First-principles data

* Ta₂O₅ (Pmm2), -1.6% isotropic strain within the (001) plane: LDA direction-averaged hole mass m_h (harmonic mean) 1.935 m_0, strain energy E_s 8.291 meV atom⁻¹, avg. in-plane stress (+ = tension) -6.492 GPa
* SnGe₂Si₃N₈ (Pm), +2.4% isotropic strain within the (001) plane: PBEsol (remark: doubtful) direction-averaged hole mass m_h (harmonic mean) 1.405 m_0, strain energy E_s 9.347 meV atom⁻¹
* MgWO4 (I41/amd): PBEsol direction-averaged hole mass m_h (harmonic mean) 3.159 m_0
* TiGeSiO₆ (P2), -2% axial strain in the [010] direction: r²SCAN (remark: doubtful) direction-averaged hole mass m_h (harmonic mean) 2.806 m_0
* LiAgIn2Se4 (I-4): PBEsol direction-averaged hole mass m_h (harmonic mean) 0.271 m_0
* CSiO₄ (P-6m2): LDA (remark: doubtful) direction-averaged hole mass m_h (harmonic mean) 1.868 m_0
* LiAuRe₂O₈ (I-4): PBE (remark: doubtful) direction-averaged hole mass m_h (harmonic mean) 2.001 m_0
* NaScHf2O6 (Pmm2), at 3 GPa: PBEsol (remark: doubtful) direction-averaged hole mass m_h (harmonic mean) 1.797 m_0